MnTlAs [P4/nmm, #129] was studied in r2SCAN+rVV10, where its atomic volume equals 24 Å³ per atom.
Within HSEsol, Tl$_{2}$MgSnTe$_{4}$ [I-42m, #121] is found to have an atomic volume of 32 Å³ per atom.
Within r2SCAN+D4, PtTeCl [P-1, #2] (non-spin-polarized) is found to have an atomic volume of 25 Å³ per atom.
LiB$_{2}$F$_{7}$ [P2$_{1}$, #4] was studied in PBE, where its atomic volume equals 12 Å³ per atom.